DFT results

With DFT-LDA, we obtain for a neutral germanium-site vacancy in zinc-blende SiGe (F4̄3m, no. 216) (32 atoms/cell) a mean outward NN displacement Δr around the defect of -0.274 Å and a largest displacement magnitude among host-lattice atoms of 0.274 Å.

Calculations on a neutral Se vacancy (site 2 of 6) in In8TeSSe6 (Cm) (32-atom cell) with PBE+D3(BJ) yield a mean outward NN displacement Δr around the defect of -0.269 Å and a largest displacement magnitude among host-lattice atoms of 0.299 Å.

Calculations on neutral germanium on the silicon site in ZrSi₄GeN₈ (I4̄, no. 82) (28 atoms/cell) with r2SCAN meta-GGA yield a mean outward NN displacement Δr around the defect of 0.096 Å and a largest displacement magnitude among host-lattice atoms of 0.134 Å.

Calculations on a neutral germanium-site vacancy (site 5 of 9) in Ge₉Si (Cm, no. 8) (30 atoms/cell) with r2SCAN meta-GGA yield a mean outward NN displacement Δr around the defect of -0.311 Å and a largest displacement magnitude among host-lattice atoms of 0.424 Å.